{"compound": "ZrCuTlS3", "space_group": "Cmcm, #63", "method": "r2SCAN+rVV10", "density [g cm⁻³]": 5.96, "energy above the lowest-energy combination of other phases [meV per atom]": -34, "atomisation energy per atom [eV atom⁻¹]": 4.79}
{"compound": "Pd5Mg2Sb", "space_group": "Pbam, #55", "method": "r2SCAN", "density [g cm⁻³]": 9.15, "energy above the lowest-energy combination of other phases [meV per atom]": -56, "atomisation energy per atom [eV atom⁻¹]": 3.95, "electronic density of states at the Fermi level N(EF) [per eV per atom]": 0.39}
{"compound": "Zr5HfN5", "space_group": "C2/m, #12", "method": "OFR2", "density [g cm⁻³]": 8.21, "electronic density of states at the Fermi level N(EF) [per eV per atom]": 0.41}
{"compound": "GaV", "space_group": "P4/mmm, #123", "method": "r2SCAN", "density [g cm⁻³]": 6.98, "energy above the lowest-energy combination of other phases [meV per atom]": -9, "atomisation energy per atom [eV atom⁻¹]": 4.06, "electronic density of states at the Fermi level N(EF) [per eV per atom]": 0.50}
{"compound": "Mg2BiO4", "space_group": "C2/m, #12", "method": "r2SCAN", "density [g cm⁻³]": 5.95, "energy above the lowest-energy combination of other phases [meV per atom]": 139, "atomisation energy per atom [eV atom⁻¹]": 4.46, "electronic density of states at the Fermi level N(EF) [per eV per atom]": 0.07}
{"compound": "LaTeS", "space_group": "P4/nmm, #129", "system": "no spin", "method": "r2SCAN+rVV10", "density [g cm⁻³]": 6.12, "atomisation energy per atom [eV atom⁻¹]": 5.17, "electronic density of states at the Fermi level N(EF) [per eV per atom]": 0.225}
{"compound": "Mo7RuSe16", "space_group": "P1, #1", "method": "r2SCAN+rVV10", "density [g cm⁻³]": 6.81, "energy above the lowest-energy combination of other phases [meV per atom]": 74, "atomisation energy per atom [eV atom⁻¹]": 4.48}
{"compound": "ZrHf5Sr24O36", "space_group": "P-3, #147", "method": "r2SCAN0", "density [g cm⁻³]": 5.95, "energy above the lowest-energy combination of other phases [meV per atom]": 70}